Computed values

crystal	symmetry	system	functional	result	measured
tetragonal Al2Ir6Sc6CsTe2	P-4m2, tetragonal	-	r2SCAN	G 45 GPa; Young modulus 110 GPa	-
orthorhombic InPdRh3FeMn2	Pmn21, orthorhombic	(0 1 0) slab	r2SCAN	E_surf 1.46 J/m^2	-
tetragonal calcium chromium oxide (CaCrO4)	I41/amd, tetragonal	-	r2SCAN	crystal density 3.17 g/cm^3; ΔE vs. competing phases -173 meV atom⁻¹; crystal binding energy relative to isolated atoms 5.35 eV/atom	density 3.12 g/cm³
WB	Pnma	(001) surface	r2SCAN	electron work function 4.50 eV	-
rhombohedral barium neodymium nitride (Ba2NdN2)	R-3m, rhombohedral	-	r2SCAN+rVV10	weighted surface energy of the Wulff shape 0.47 J/m^2; equilibrium morphology flatness 1.28; Wulff shape elongation 1; equilibrium crystal shape (ECS) sphericity Ψ 0.91; formation energy of a 5 nm nanoparticle -0.906 eV/atom	-
orthorhombic tantalum tungsten carbide (Ta2WC3)	Pnma, orthorhombic	(0 0 1) slab	r2SCAN	electron work function 4.02 eV	-
cubic calcium palladium tin oxide (Ca24PdSn3O32)	Pm-3m, cubic	-	r2SCANh	net magnetization 0.00 μ_B/atom	-
CeGaO3	Pnma	-	r2SCAN+U	G 85 GPa; Young modulus 222 GPa	-
tetragonal Pd10Ni8Ti4ScLu	P4/mmm, tetragonal	-	r2SCAN	average volume per atom 13.8 Å³ per atom	-
monoclinic WErO4Cl	C2/m, monoclinic	-	r2SCAN	average volume per atom 16.9 Å³ per atom	-
triclinic lithium zinc indium sulfide (LiZn3InS5)	P1, triclinic	-	HSE06	computed energy band gap 3.05 eV	-
cubic Ag3Ge5P6	I-43m, cubic	neutral silver monovacancy	r2SCAN	change in net magnetic moment per vacancy 0.00 μB	-